Calculated properties

r2SCAN+rVV10 run on aniline adsorbed on bare InAs(110), coverage 0.64 per nm², intact finished: surface preparation energy (distortion to the adsorption geometry) = 0.16 eV, adsorbate distortion energy = 0.04 eV, adsorbate-surface interaction energy relative to the deformed fragments = -1.43 eV, dispersion component of the adsorption energy from the nonlocal correlation functional = -0.39 eV
r2SCAN molecular dynamics run on rearranged form of bare monoclinic HfO2(001), then modified (O replaced by S: 2.8 per nm²), recoil ejection of HfS from the surface, kick along the outward normal to the group HfS as a whole with ligands that it shared with its neighbours, which has 4 Hf-O, 1 Hf-S and 1 S-Hf bonds to the surface and whose Hf lies 1.16 Å below the highest atom, 1.06 nm² cell at 0 K, one trajectory after a recoil of 18.43 eV, the departing fragment being the kicked atoms with any ligands that hung on them, less any that have broken away finished: local magnetic moment of the ejected fragment (atomic spheres) at 14.19 fs = 0.00 μ_B, local magnetic moment of the ejected fragment (atomic spheres) at 26.15 fs = 0.00 μ_B, local magnetic moment of the ejected fragment (atomic spheres) at 41.77 fs = 0.00 μ_B, local magnetic moment of the ejected fragment (atomic spheres) at 59.04 fs = 0.00 μ_B, local magnetic moment of the ejected fragment (atomic spheres) at 77.04 fs = 0.00 μ_B, local magnetic moment of the ejected fragment (atomic spheres) at 101.03 fs = 0.00 μ_B
binary-encounter-Bethe (BEB) theory on G0W0 levels//ωB97X-D3(BJ) run on gaseous TaI5, name: tantalum pentaiodide (remark: not checked against measurements) finished: total ionization cross section at an incident electron energy of 70 eV = 32.7 Å², total ionization cross section at an incident electron energy of 100 eV = 29.7 Å², total ionization cross section at an incident electron energy of 200 eV = 21.4 Å², total ionization cross section at an incident electron energy of 500 eV = 11.7 Å², total ionization cross section at an incident electron energy of 1000 eV = 6.87 Å²
RPBE run on C diffusion along the Σ7 (21-30)[0001] symmetric tilt grain boundary in hcp Ru (remark: the same calculation in r2SCAN missed its lab check) finished: E_segr vs the solute in its ground-state site in bulk Ru (<0 = bound) = -1.13 eV
PBEsol at r2SCAN's lattice run on bixbyite In2O3, defect pair of a tungsten atom occupying an indium lattice site and a nitrogen atom occupying an oxygen lattice site (W_{In}–N_{O}), charge +2, C1 symmetry, local vibrational mode: the 3rd highest of 6, mostly of atoms other than the defect's N (remark: its lab check passed, but had no case like this; may lie within the host's longitudinal optical band) finished: vibrational frequency in the harmonic approximation = 631 cm⁻¹
HSE06 hybrid DFT run on 4H-SiC in No. 186, defect pair of interstitial oxygen and antisite silicon on the carbon sublattice (O_{i}–Si_{C}), lowest-energy configuration for each charge state (remark: not checked against measurements) finished: change in defect formation energy at -1.5% volumetric strain under hydrostatic deformation, charge state 0 = 494 meV, change in defect formation energy at +1.5% volumetric strain under hydrostatic deformation, charge state 0 = -484 meV, ΔE_form (-2% biaxial strain, (001) plane, q = 0) = 1279 meV, formation energy at -1% strain under [100] uniaxial stress relative to the unstrained crystal, charge state 0, energetically most favourable orientation = 171 meV, formation energy at +1% strain under [100] uniaxial stress relative to the unstrained crystal, charge state 0, energetically most favourable orientation = -318 meV
PBEsol ΔSCF on r2SCAN geometries run on AlN, defect pair of a sulfur atom occupying a nitrogen lattice site and a lithium atom occupying an aluminum lattice site (S_{N}–Li_{Al}), charge -1, atom: Li with 3 N at 1.96 to 1.98 Å and 1 S at 2.18 Å, part of the defect (remark: such values missed their lab check, which had only other elements) finished: Li 1s XPS chemical shift vs. Li on the Al site (q = -2) = 0.48 eV
r2SCAN meta-GGA run on amorphous In-Ga-Zn oxide (In:Ga:Zn = 10:1:1), O atom (neighbours In at 2.07 Å (which has 5 O), In at 2.08 Å (5 O), In at 2.17 Å (6 O); 2.62 Å from the defect) at an O vacancy (charge 0; the missing O was bonded to 3 In and 1 Zn; nearest metals In at 2.1 Å, In at 2.1 Å, Zn at 2.6 Å, In at 2.9 Å and Zn at 3.7 Å) (remark: not checked against measurements; a learned potential made the glass; with the core hole its sign may differ) finished: initial-state chemical shift of the O 1s binding energy from its mean in the defect-free film = -0.08 eV, initial-state oxygen 1s core-electron binding energy minus that of the same atom without the defect = -0.72 eV
r2SCAN meta-GGA run on amorphous In-Ga-Zn oxide (In:Ga:Zn = 5:1:6), O atom (bonded to 2 In and 2 Zn; 2.81 Å from the defect) at an O vacancy holding one H (charge -1; as H on metal; the missing O was bonded to 2 In and 2 Zn; nearest metals Zn at 1.8 Å, In at 1.9 Å, In at 1.9 Å, Zn at 2.5 Å and Zn at 3.1 Å) (remark: such values missed their lab check; a learned potential made the glass; the structure isn't a minimum in HSE06; metals trap two of the electrons, and in HSE06 such forms are almost never as stable as charge +1) finished: C_Q(¹⁷O) = 1.72 MHz, EFG asymmetry parameter η = 0.86
r2SCAN+rVV10 run on NH2/H-terminated GaN(10-10) (NH2 on every top Ga, H on every top N) with 6.1 NH2 nm⁻² exchanged for Cl, reaction NH2(surface) + HCl(g) → Cl(surface) + NH3(g), lateral cell area of 0.99 nm² (remark: not checked against measurements) finished: integral reaction energy at this coverage, averaged from zero coverage = -0.90 eV, mean energy of reaction for raising the coverage from 4.1 per nm² to this value = -0.61 eV
transition-state theory with Eckart tunneling on PBE0-D3(BJ)//ωB97X-D3(BJ) run on gas-phase silylation reaction Sn(N(CH3)2)4 + SiH4 → Sn(N(CH3)2)3(SiH3) + HN(CH3)2 (remark: not checked against measurements) finished: log10 of the high-pressure-limit rate constant (cm³ molecule⁻¹ s⁻¹) at 100 °C = -25.5, log10 of the high-pressure-limit rate constant (cm³ molecule⁻¹ s⁻¹) at 200 °C = -22.7, log10 of the high-pressure-limit rate constant (cm³ molecule⁻¹ s⁻¹) at 300 °C = -20.8, log10 of the high-pressure-limit rate constant (cm³ molecule⁻¹ s⁻¹) at 400 °C = -19.5
ωB97M-V//r2SCAN+rVV10 run on hexacoordinate site on the (100) face of ScF3, reaction Sc* + 3 F* + CO(g) → Sc vacancy + ScF3(CO)(g) at a top Sc atom (originally bonded to 6 F), lateral cell area of 1.62 nm² (remark: not checked against measurements; includes a rearrangement of the surface; the vacancy's form may be peculiar to r2SCAN+rVV10) finished: overall reaction energy, normalised to the number of atoms removed = 4.03 eV
PW6B95-D3(BJ)//ωB97X-D3(BJ) (ωB97X-V for some structures) run on gas-phase protolysis Ru(acac)2(CO)2 + HI → Ru(acac)I(CO)2 + Hacac, Hacac: acetylacetone (enol), acac: acetylacetonate (remark: the same calculation in ωB97M-V missed its lab check on activation energies) finished: enthalpy barrier at 298 K with respect to the free reactants on the singlet potential energy surface = 47.1 kJ mol⁻¹
optB88-vdW//rev-vdW-DF2 run on Si3H8(a) → SiH3SiHSiH3(a) + H(a) on Si-terminated Mo3Si(110) predosed to a coverage of 7.4 Br atoms/nm², simulation cell of 1.35 nm² in the surface plane (remark: the same calculation in rev-vdW-DF2 missed its lab check on clean surfaces' barriers; it may split as it lands; the saddle has no imaginary mode on a rigid slab) finished: activation energy (Ea) relative to the adsorbed reactant state = 1.28 eV
r2SCAN+rVV10 run on H-terminated Si(100)-(2×1) (one H per dimer atom), band of the symmetric N-C stretch of CH2 bonded to C and N (mixed with the C-C stretch of CH3 bonded to C; rock of CH3 bonded to C; the higher in wavenumber of 2 such; one mode per cell) at the reacting site after the step Si-H* + Hf(NEt2)4 → Si-Hf(NEt2)3* + HNEt2, lateral cell size 1.2 nm² (remark: not checked against measurements; the product may have lower forms) finished: IR band intensity per simulation cell (electric field along the surface normal) = 0.3 km/mol
PBEsol ΔSCF on HSE06 geometries run on monoclinic HfO2(001) on amorphous SiO2, Hf atom (bonded to 5 O at 1.97 to 2.29 Å; 1.9 Å from the defect's centre; 1.1 Å into the monoclinic HfO2 from the interface) at an O vacancy (charge +1; spin moment 1 μB; 0.7 Å into the monoclinic HfO2 from the interface) in a stack (remark: atoms' shifts narrowly missed their lab check; one small model of the interface; the frozen core made Hf's shifts 21% too large in test molecules) finished: initial-state contribution to the Hf 4f core-level shift relative to the average line inside defect-free monoclinic HfO2 = 0.54 eV, final-state contribution to the Hf 4f core-level shift relative to the average line inside defect-free monoclinic HfO2 = -0.30 eV
HSE06 hybrid DFT run on interstitial H near the GeO2/Ge(110) interface, d = 2.4 Å into Ge from interface 2, 2-fold Ge coordination for q = +1, 1-fold for q = -1 (remark: one site in one model; this method missed its lab check) finished: E(+1/-1) − EV, with EV of Ge = 0.43 eV, (+1/-1) charge transition level below the CBM of Ge = 0.23 eV, Fermi level above the amorphous GeO2 VBM at which charge states +1 and -1 have equal formation energy = 3.84 eV, depth of the (+1/-1) defect level below the conduction band edge of amorphous GeO2 = 1.35 eV
HSE06 hybrid DFT run on 3R-MoS2 in R3m, Zr on Mo's site, with the pure elements as reservoirs (remark: a hybrid suits this metal reservoir poorly; not checked against measurements) finished: E_form at the VBM (q = -2) = 0.00 eV
binary-encounter-Bethe (BEB) theory on G0W0 levels//ωB97X-D3(BJ) run on gaseous W(tBu)Cl5, name: (tert-butyl)pentachlorotungsten (remark: not checked against measurements) finished: total ionization cross section at an incident electron energy of 10 eV = 0.0521 Å², total ionization cross section at an incident electron energy of 12 eV = 1.01 Å², total ionization cross section at an incident electron energy of 15 eV = 5.12 Å², total ionization cross section at an incident electron energy of 20 eV = 13.5 Å², total ionization cross section at an incident electron energy of 30 eV = 24.7 Å², total ionization cross section at an incident electron energy of 50 eV = 33.2 Å²
HSE06 on r2SCAN geometries run on amorphous In-Ga-Zn oxide (In:Ga:Zn = 1:1:4), O atom (neighbours Zn at 1.95 Å (which has 4 O), In at 2.12 Å (4 O), In at 2.15 Å (4 O), Zn at 2.26 Å (4 O); 2.56 Å from the defect) at an O vacancy (charge 0; the missing O was bonded to 1 In, 1 Ga and 2 Zn; nearest metals Ga at 1.6 Å, Zn at 1.7 Å, In at 2.1 Å, Zn at 2.6 Å and Ga at 3.3 Å) (remark: such values missed their lab check; a learned potential made the glass) finished: C_Q(¹⁷O) = -2.99 MHz, EFG asymmetry parameter η = 0.86
HSE06 ΔSCF on r2SCAN+rVV10 geometries run on clean m-ZrO2(-111), C atom (bonded to O and Co, and to O of the surface) of intact adsorbed dicobalt hexacarbonyl tert-butylacetylene, adsorbed at an areal density of 0.75/nm² (remark: not checked against measurements; at best metastable, as a reacted form is lower; less sure, as electrons probably drifted into a level that the hole pulls down) finished: core-level C 1s binding-energy shift (relative to C bonded to O and Co in gaseous CCTBA, a mean over 6 such atoms) = -1.23 eV
optB86b-vdW on r2SCAN geometries run on Hf in No. 194, substitutional scandium impurity (Sc_{Hf}) (remark: not checked against measurements) finished: solution energy of Sc relative to bulk Sc = -0.12 eV
r2SCAN + harmonic transition-state theory run on TiTaN2 in I41/amd, O migration by the interstitial mechanism, on the way O takes a site of N and pushes that atom out, in the fastest direction, along [001], under 1 bar of O2, as if the solution stayed dilute and no compound formed (remark: not checked against measurements; the real crystal is probably full of vacancies, unlike this ideal one; one saddle of the network is mostly a move of host atoms, with an assumed prefactor) finished: log10 permeability in atoms/(m·s) at 100 °C = -6.9, log10 permeability in atoms/(m·s) at 400 °C = 3.9, log10 permeability in atoms/(m·s) at 800 °C = 9.0
HISS run on V_As near the interface of coherently strained Al0.25Ga0.75As on GaAs(001), 7.8 Å from interface 2 on the Al0.25Ga0.75As side, at a site with 1 Al and 3 Ga nearest neighbours (remark: one site in one model; the same calculation in HSE06 missed its lab check) finished: disproportionation energy U_eff for 2 D^q → D^(q+1) + D^(q−1), q = +2 = -0.21 eV, disproportionation energy U_eff for 2 D^q → D^(q+1) + D^(q−1), q = +1 = 0.96 eV, disproportionation energy U_eff for 2 D^q → D^(q+1) + D^(q−1), q = 0 = -0.01 eV